Formula & Case & Functional & Remark & Result \\
\hline
bare (111)-oriented palladium surface & ordered monolayer of the phosphonic acid C10H6F17O3P (R-PO(OH)2 → RPO3H* + ½ H2, R = 1H,1H,2H,2H-perfluorodecyl), 3.05 molecules per square nanometre, with 1 in the computational cell & optB88-vdW on rev-vdW-DF2 geometries & not checked against measurements; r2SCAN+rVV10's magnetism here may be an artefact & energy change per molecule on reaction of the gas with the uncoated surface (negative if energy is released) -2.23 eV \\
bare (0001)-oriented ruthenium surface & ordered monolayer of the carboxylic acid C8H8O2 (R-COOH → RCOO* + ½ H2, R = benzyl), 4.54 molecules per square nanometre, with 2 in the computational cell & rev-vdW-DF2 & not checked against measurements & energy change per molecule on reaction of the gas with the uncoated surface (negative if energy is released) -1.65 eV; reaction energy per unit area relative to the uncoated surface and gas-phase molecules (negative = favorable) -7.5 eV/nm²; WF of the uncoated surface 5.38 eV \\
bare Ta(110) & ordered monolayer of the phosphonic acid C6H7O3P (R-PO(OH)2 → RPO3* + H2, R = phenyl), 4.35 molecules per nm², 2 per cell & optB88-vdW on rev-vdW-DF2 geometries & not checked against measurements & energy change per molecule on reaction of the gas with the uncoated surface (negative if energy is released) -4.54 eV \\
wurtzite ZnO, clean (10$\bar{1}$0) surface & ordered monolayer of the carboxylic acid C12H22O2 (R-COOH → RCOO* + H*, R = undec-10-enyl, H* on a surface anion), 4.47 molecules per square nanometre, with 3 in the computational cell & BEEF-vdW on rev-vdW-DF2 geometries & not checked against measurements & energy change per molecule on reaction of the gas with the uncoated surface (negative if energy is released) -2.55 eV \\
bare (111)-oriented rhodium surface & ordered monolayer of the carboxylic acid C12H25NO2 (R-COOH → RCOO* + ½ H2, R = 11-aminoundecyl), 4.6 molecules per square nanometre, with 2 in the computational cell & r²SCAN+rVV10 on rev-vdW-DF2 geometries & not checked against measurements & energy change per molecule on reaction of the gas with the uncoated surface (negative if energy is released) -2.01 eV; WF of the uncoated surface 5.25 eV \\
bare GaN(10-10) & ordered monolayer of the phosphonic acid C11H26NO3P (R-PO(OH)2 → RPO3H* + H*, R = 11-aminoundecyl, H* on a surface anion), 4.06 molecules per nm², 2 per cell & r²SCAN+rVV10 on rev-vdW-DF2 geometries & not checked against measurements; protons moved, so the layer isn't quite the equation's product & energy change per molecule on reaction of the gas with the uncoated surface (negative if energy is released) -5.58 eV \\
unfunctionalized RuO$_{2}$(110) & ordered monolayer of the thiol C4H10S (R-SH → RS* + H*, R = butyl, H* on a surface anion), 5.1 molecules per square nanometre, with 2 in the computational cell & BEEF-vdW on rev-vdW-DF2 geometries & not checked against measurements; r2SCAN+rVV10's magnetism here may be an artefact; without spin, though the layer may be magnetic & energy change per molecule on reaction of the gas with the uncoated surface (negative if energy is released) -1.59 eV \\
unpassivated (110) face of rutile-structured TiO$_{2}$ & ordered monolayer of the carboxylic acid C19H38O2 (R-COOH → RCOO* + H*, R = octadecyl, H* on a surface anion), 3.49 molecules per square nanometre, with 2 in the computational cell & BEEF-vdW on rev-vdW-DF2 geometries & not checked against measurements; sensitive to the slab's thickness & energy change per molecule on reaction of the gas with the uncoated surface (negative if energy is released) -2.35 eV \\
bare (111)-oriented nickel surface & ordered monolayer of the thiol C11H24OS (R-SH → RS* + ½ H2, R = 11-hydroxyundecyl), 5.5 molecules per square nanometre, with 2 in the computational cell & BEEF-vdW on rev-vdW-DF2 geometries & not checked against measurements & energy change per molecule on reaction of the gas with the uncoated surface (negative if energy is released) -1.90 eV; WF of the uncoated surface 5.28 eV \\
bare tetragonal SrTiO3(001), SrO-ended & ordered monolayer of the amine C10H6F17N (R-NH2 → RNH2*, R = 1H,1H,2H,2H-perfluorodecyl), 3.3 molecules per square nanometre, with 1 in the computational cell & BEEF-vdW on rev-vdW-DF2 geometries & not checked against measurements & energy change per molecule on reaction of the gas with the uncoated surface (negative if energy is released) -1.30 eV \\
bare (111)-oriented silver surface & ordered monolayer of the phosphonic acid C4H11O3P (R-PO(OH)2 → RPO3* + H2, R = butyl), 4.63 molecules per square nanometre, with 1 in the computational cell & rev-vdW-DF2 & not checked against measurements & energy change per molecule on reaction of the gas with the uncoated surface (negative if energy is released) 0.19 eV; reaction energy per unit area relative to the uncoated surface and gas-phase molecules (negative = favorable) 0.9 eV/nm²; WF of the uncoated surface 4.77 eV \\
bare (111)-oriented platinum surface & ordered monolayer of the alcohol C10H5F17O (R-OH → RO* + ½ H2, R = 1H,1H,2H,2H-perfluorodecyl), 2.5 molecules per square nanometre, with 1 in the computational cell & BEEF-vdW on rev-vdW-DF2 geometries & not checked against measurements & energy change per molecule on reaction of the gas with the uncoated surface (negative if energy is released) -0.17 eV; WF of the uncoated surface 5.92 eV \\
bare AlN(10-10) & ordered monolayer of the phosphonic acid C11H23O3P (R-PO(OH)2 → RPO3H* + H*, R = undec-10-enyl, H* on a surface anion), 3.24 molecules per nm², 1 per cell & optB88-vdW on rev-vdW-DF2 geometries & not checked against measurements; protons moved, so the layer isn't quite the equation's product & energy change per molecule on reaction of the gas with the uncoated surface (negative if energy is released) -7.80 eV \\
(001) face of bare monoclinic ZrO$_{2}$ & ordered monolayer of the carboxylic acid C5H10O2 (R-COOH → RCOO* + H*, R = butyl, H* on a surface anion), 2.48 molecules per square nanometre, with 2 in the computational cell & BEEF-vdW on rev-vdW-DF2 geometries & not checked against measurements; the surface may rebuild to a lower form; includes a rearrangement of the surface & energy change per molecule on reaction of the gas with the uncoated surface (negative if energy is released) -2.09 eV \\
adsorbate-free α-Al$_{2}$O$_{3}$(0001) & ordered monolayer of the phosphonic acid C11H26NO3P (R-PO(OH)2 → RPO3H* + H*, R = 11-aminoundecyl, H* on a surface anion), 2.56 molecules per square nanometre, with 1 in the computational cell & BEEF-vdW on rev-vdW-DF2 geometries & not checked against measurements; protons moved, so the layer isn't quite the equation's product; includes a rearrangement of the surface & energy change per molecule on reaction of the gas with the uncoated surface (negative if energy is released) -4.71 eV \\
bare Nb(110) & ordered monolayer of the carboxylic acid C19H38O2 (R-COOH → RCOO* + ½ H2, R = octadecyl), 3.72 molecules per nm², 2 per cell & optB88-vdW on rev-vdW-DF2 geometries & not checked against measurements; a carboxylate has bent over, and binds through its carbon too & energy change per molecule on reaction of the gas with the uncoated surface (negative if energy is released) -5.39 eV \\
bare WC(0001), ending in W & ordered monolayer of the phosphonic acid C10H6F17O3P (R-PO(OH)2 → RPO3H* + ½ H2, R = 1H,1H,2H,2H-perfluorodecyl), 3.42 molecules per nm², 1 per cell & rev-vdW-DF2 & not checked against measurements & energy change per molecule on reaction of the gas with the uncoated surface (negative if energy is released) -3.34 eV; reaction energy per unit area relative to the uncoated surface and gas-phase molecules (negative = favorable) -11.4 eV/nm²; WF of the uncoated surface 5.12 eV \\
bare (111)-oriented gold surface & ordered monolayer of the carboxylic acid C13H23F3O2 (R-COOH → RCOO* + ½ H2, R = 12,12,12-trifluorododecyl), 3.92 molecules per square nanometre, with 2 in the computational cell & rev-vdW-DF2 & not checked against measurements; without the herringbone reconstruction & energy change per molecule on reaction of the gas with the uncoated surface (negative if energy is released) -0.65 eV; reaction energy per unit area relative to the uncoated surface and gas-phase molecules (negative = favorable) -2.6 eV/nm²; WF of the uncoated surface 5.49 eV \\
bare (110)-oriented molybdenum surface & ordered monolayer of the carboxylic acid C12H25NO2 (R-COOH → RCOO* + ½ H2, R = 11-aminoundecyl), 4.77 molecules per square nanometre, with 1 in the computational cell & r²SCAN+rVV10 on rev-vdW-DF2 geometries & not checked against measurements; a carboxylate has bent over, and binds through its carbon too & energy change per molecule on reaction of the gas with the uncoated surface (negative if energy is released) -3.45 eV \\
unpassivated (110) face of rutile-structured SnO$_{2}$ & ordered monolayer of the thiol C12H10S (R-SH → RS* + H*, R = biphenyl-4-yl, H* on a surface anion), 3.11 molecules per square nanometre, with 2 in the computational cell & optB88-vdW on rev-vdW-DF2 geometries & not checked against measurements; sensitive to the slab's thickness & energy change per molecule on reaction of the gas with the uncoated surface (negative if energy is released) -2.65 eV \\
unpassivated (110) face of rutile-structured GeO$_{2}$ & ordered monolayer of the amine C4H11N (R-NH2 → RNH2*, R = butyl), 4.2 molecules per square nanometre, with 3 in the computational cell & r²SCAN+rVV10 on rev-vdW-DF2 geometries & not checked against measurements; sensitive to the slab's thickness; not every molecule is bonded to the surface & energy change per molecule on reaction of the gas with the uncoated surface (negative if energy is released) -1.81 eV \\
unfunctionalized NiAl(110) & ordered monolayer of the thiol C18H38S (R-SH → RS* + ½ H2, R = octadecyl), 4.33 molecules per square nanometre, with 1 in the computational cell & optB88-vdW on rev-vdW-DF2 geometries & not checked against measurements & energy change per molecule on reaction of the gas with the uncoated surface (negative if energy is released) -3.14 eV \\
diamond(111), with one H on each top C atom & ordered monolayer of the alkene C12H7F17 (C-H* + R-CH=CH2 → C-CH2CH2R*, R = 1H,1H,2H,2H-perfluorodecyl), 3.65 molecules per nm², 2 per cell & r²SCAN+rVV10 on rev-vdW-DF2 geometries & not checked against measurements & energy change per molecule on reaction of the gas with the uncoated surface (negative if energy is released) -1.18 eV \\
bare (0001)-oriented titanium surface & ordered monolayer of the carboxylic acid C13H26O2 (R-COOH → RCOO* + ½ H2, R = dodecyl), 3.85 molecules per square nanometre, with 2 in the computational cell & r²SCAN+rVV10 on rev-vdW-DF2 geometries & not checked against measurements; r2SCAN+rVV10's magnetism here may be an artefact; a carboxylate has bent over, and binds through its carbon too; without spin, though the layer may be magnetic & energy change per molecule on reaction of the gas with the uncoated surface (negative if energy is released) -6.32 eV \\